Computed values

formula; symmetry; case; measured; functional; remark; calculated band gap [eV]
InGaAl4N6; Cm; -; -; HSE06@PBE; -; 3.71
GaP; R-3m; (0001) surface, 6.3 Å film; bulk GaP (phase not stated): band gap = 2.26 eV (near room temperature); DFT-LDA; -; 1.46
Sn3S2Se4; Cm; sheet, 2 layers; -; HSE06@PBE; -; 1.35
AlBN2; P3m1, trigonal; (11-20) surface plane, film thickness 8.6 Å; -; HSE06@PBE; -; 3.89
BiSbSeTe2; R3m, rhombohedral; 2D sheet, layer count 2; -; r2SCAN+D3(BJ); -; 0.60
K2Pb2PSb; P3m1, trigonal; (11-20) surface plane, film thickness 6.7 Å; -; HSE06@PBE; -; 0.78
SbAs7S12; Pm, monoclinic; -; -; PBE+D3(BJ); -; 0.88
manganese disilicide; I4/mcm, tetragonal; (101) surface plane, film thickness 5.4 Å; -; PW91; doubtful; 0.00
TaVC; P3m1; (11-20) surface, 6.1 Å film; -; PW91; -; 0.00
SrCdF4; R-3m, rhombohedral; (11-20) surface plane, film thickness 7.9 Å; -; HSEsol; -; 6.04
2H-tungsten ditelluride; P6_3/mmc, hexagonal; 2D sheet, layer count 4; WTe2 (1T'): band gap = 0.06 eV (monolayer, film, epitaxial, approximate, spin-orbit gap, STS and ARPES); rev-vdW-DF2; -; 0.88
TaWMo; -; (010) film, about 14 Å thick (on the ordered crystal's own axes), with Re for the outermost Mo; -; DFT (PBE); -; 0.00